Within r2SCAN-D4/SMD//B3LYP-D4, the reaction NH3 + Ta(O)(OH)2(OTa(O)(OH)2) → Ta(O)(OH)2(NH2) + Ta(O)(OH)3 in aqueous solution (in pure water, 1 M undissociated molecules, continuum solvation only) (remark: checked against only a few measurements) is found to have a free energy of reaction ΔGr (T = 25 °C) of 59.9 kJ/mol.
Within optB88-vdW on rev-vdW-DF2 geometries, an ordered monolayer of the carboxylic acid C11H5F17O2 (R-COOH → RCOO* + ½ H2, R = 1H,1H,2H,2H-perfluorodecyl) on clean rhodium (111) surface (packing density 2.3 molecules/nm², 1 per supercell) (remark: this kind of calculation missed its lab check; such changes were mostly too negative; noisy by about 0.05 eV) is found to have a work function change upon coating of -0.61 eV.
Al replacing Ge at the 90° Lomer dislocation in germanium (Ge) (Fd-3m, No. 227) (Burgers vector 1/2⟨110⟩, line along ⟨110⟩, glide plane (001), core structure: 5/7 ring, one defect per 16.1 Å of line) was studied in HSE06 on r2SCAN geometries (remark: the same calculation in r2SCAN missed its lab check in Si; an electronic state is unsure; the crystal between the cell's cores is strongly sheared), where its defect–dislocation binding energy at EF = EV + 0.05 eV, positive for attraction equals 0.63 eV and its defect–dislocation binding energy at EF = EV + 0.14 eV, positive for attraction equals 0.63 eV.
Within PW6B95-D3(BJ)//ωB97X-D3(BJ), the exchange reaction HfCl4(g) + BBr3(g) → HfBrCl3(g) + BBr2Cl(g) (remark: not checked against measurements) is found to have a relative enthalpy ΔH of the singlet TS in step 1 of 2 at 298 K (separated reactants as zero) of 6.9 kJ/mol.